r2SCAN gives PbGe2H6 (C2/m) an average distance from the H site to the atoms in its nearest-neighbour shell of 1.601 Å.